Simulation summary

When an isolated H2 molecule on free-standing monolayer 1H-MoSe2 with one missing Se atom in the upper face is calculated with r²SCAN+rVV10 (remark: r2SCAN+rVV10 missed its lab check on the few such cases measured; one such state, which may not be the lowest), the relative energy of the dissociated chemisorbed state (free-gas reference) is -0.059 eV.
When titanium at an interstitial site in stibnite Sb2S3 (Pnma) is calculated with G₀W₀@r²SCAN + r²SCAN+rVV10 relaxation energies (remark: a lower state may be missing; less sure for a partly filled d or f shell; a charge may not be stable; the guest may have taken a host atom's site; not converged with the cell's size; not checked against measurements), the transition level ε(0/−2) measured from the VBM is 1.59 eV.
When the reaction AlHCl2* → AlHCl* + Cl* on Al/Cu-terminated η2-CuAl(001) (axes b < c < a) is calculated with optB88-vdW//rev-vdW-DF2 (remark: this method puts whole depositions too far uphill), the ΔrE for separately adsorbed species is 0.04 eV.
When NH3* + I* → NH2* + HI* on ScSi(010) (axes c < a < b) with mixed Sc/Si termination is calculated with harmonic transition-state theory on optB88-vdW//rev-vdW-DF2 (remark: the same calculation in rev-vdW-DF2 missed its lab check on barriers; a lower path, on which other bonds change too, may exist), the log10 of the forward reaction rate per site in s⁻¹ at unit coverages and 200 °C is -8.9, the log10 of the forward reaction rate per site in s⁻¹ at unit coverages and 300 °C is -5.1, the log10 of the forward reaction rate per site in s⁻¹ at unit coverages and 400 °C is -2.4 and the log10 of the reverse rate constant in s⁻¹ at 300 °C, per site at unit coverages is 9.2.
When the gas-phase ligand exchange SiH(CH3)3 + SiH3N(CH3)2 → SiH(CH3)2(N(CH3)2) + SiH3CH3 is calculated with ωB97M-V//ωB97X-D3(BJ), the Eckart-barrier tunneling enhancement factor at the highest saddle point at 100 °C is 1, the Eckart-barrier tunneling enhancement factor at the highest saddle point at 200 °C is 1, the Eckart-barrier tunneling enhancement factor at the highest saddle point at 300 °C is 1 and the Eckart-barrier tunneling enhancement factor at the highest saddle point at 400 °C is 1.
When a complex of a substitutional indium impurity and a single vacancy in diamond-cubic Ge (Fd-3m) (at the measured lattice, charge -2, spin 1/2, about C2h symmetry, nucleus: Ge with 3 Ge at 2.45 to 2.50 Å and 1 In at 2.86 Å, with the most spin, mean of 4 alike) is calculated with hybrid DFT (HSE06) (remark: probably depends on the cell's size; sensitive to the k-mesh; the isotropic part lacks core polarization), the ⁷³Ge isotropic HF parameter a is -57.3 MHz and the b(⁷³Ge) (hyperfine tensor with A∥ = a + 2b) is -5.36 MHz.
We ran rev-vdW-DF2 on the band of the skeletal bend at CH bonded to two C and Ru (mixed with the antisymmetric Ru-C stretch of CH bonded to two C and Ru; one mode per cell) at the reacting site after the step O-H* + Ru(EtCp)(dmpd) → O-Ru(EtCp)* + Hdmpd (dmpd = 2,4-dimethylpentadienyl) on hydroxylated m-HfO2(-111) with 2.3 terminal and 2.3 bridging OH groups per nm² (1.3 nm² cell) (remark: not checked against measurements; the product may have lower forms) and found that its surface-normal component of the infrared intensity per cell is 6.1 km/mol.
We ran rev-vdW-DF2 on substitutional Sc at the Co site 0.2 Å below the Al/Co-terminated CoAl(110) surface (Sc relaxes off the site) and found that its height of Sc relative to the top atomic plane of the clean surface is 0.74 Å, its shift of Sc from its lattice site is 0.94 Å, its minimum Sc–Al interatomic distance is 2.72 Å, its minimum Sc–Co interatomic distance is 2.89 Å, its net Bader charge of Sc is 1.18 e and its max. host atom displacement is 0.20 Å.
We ran r²SCAN ΔSCF on r²SCAN+rVV10 geometries on a C atom (bonded to 2 C and N) of intact adsorbed aniline on amorphous Ta2O5 bearing 4.7 OH groups per square nanometer (coverage 0.79 per nm²) (remark: its lab check passed, but had no case like this; one small patch, and a learned potential made the glass; the surface is metastable, as it has a lower form) and found that its EB(C 1s) (adsorbate-free surface E_vac = 0, calibrated to one experimental line) is 290.70 eV.
We ran DFT (r2SCAN) on a germanium vacancy close to the interface between SiO2 and Si0.5Ge0.5(001) strained to the Si lattice constant (6.4 Å into the Si0.5Ge0.5 from interface 1, at a site bonded to 2 Ge + 2 Si) (remark: one site in one model; one charge is only metastable; a nearby site is lower; a lower state of another sort isn't counted; the same calculation in HSE06 missed its lab check) and found that its (+1/0) charge transition level above the VBM of Si0.5Ge0.5 is -0.45 eV, its (0/-1) charge transition level above the VBM of Si0.5Ge0.5 is -0.03 eV and its (-2/-3) charge transition level above the VBM of Si0.5Ge0.5 is 0.74 eV.
When nitrogen interstitial close to the SiO2/Si3N4 interface (1.1 Å into the amorphous SiO2 from interface 2, bonded to 1 N + 1 Si at charge +1, bonded to 3 Si at charge -3) is calculated with DFT (r2SCAN) (remark: one site in one model; its depth differs with its charge; the same calculation in HSE06 missed its lab check), the (+1/-1) charge transition level above the VBM of amorphous Si3N4 is 0.00 eV.
We ran HSE06-D3(BJ)//r²SCAN+rVV10 with a CCSD(T) cluster correction on the etch step (*C)3Si• + CF4(g) → (*C)3SiF + CF3(g) (the dangling bond taking F from CF4) on 4H-SiC(0001), with one H on each top Si atom (0.98 nm² cell) (remark: this method missed its lab check on barriers; on the hexagonally stacked one of this polytype's two terraces; semilocal DFT tends to lower or remove radicals' barriers) and found that its activation energy from the adsorbed state is 1.55 eV, its TS energy relative to isolated reactants is 1.43 eV and its Ea,rev (from adsorbed products) is 2.74 eV.
We ran r²SCAN+rVV10 on Nb adatom at a close-packed Ta(110) step (remark: this method missed its lab check on barriers; the slab's magnetism may be an artefact) and found that its terrace migration energy for hopping, upper terrace is 0.374 eV, its step-descent barrier by hopping, from the upper step edge is 1.825 eV, its excess energy of the hop-down transition state over the terrace-hop transition state is 1.379 eV, its push-out barrier for step descent, from the upper edge is 0.389 eV and its excess energy of the exchange-descent transition state over the terrace-diffusion transition state is -0.057 eV.
We ran CCSD(T) with measured sublimation enthalpies on the reaction Rh(hfac)(CO)2(g) + 5/2 O2(g) → Rh(s) + 5/2 CF2O(g) + 2 CO2(g) + 5/2 CO(g) + HF(g) (hfac: hexafluoroacetylacetonate) and found that its reaction enthalpy at 298 K is -10.13 eV.
We ran rev-vdW-DF2 on the band of the symmetric Ru-O stretch of OH bonded to three Ru (one mode per cell) at the reacting site after the step H2O → OH* + H* (H2O dissociates at a bond to H) on bare Ru(0001) (1.0 nm² cell) (remark: the product may have lower forms) and found that its average length of the bonds undergoing the stretching vibration is 2.177 Å.
When the elementary step IrH(PF3)4* → IrH(PF3)3* + PF3* on Ir(111) at an P precoverage of 5.0 nm⁻² (1.61 nm² cell) is calculated with optB88-vdW//rev-vdW-DF2 (remark: the same calculation in rev-vdW-DF2 missed its lab check on clean surfaces' barriers), the activation energy from the adsorbed reactant is 0.85 eV and the TS energy vs. gas-phase reactant is 0.05 eV.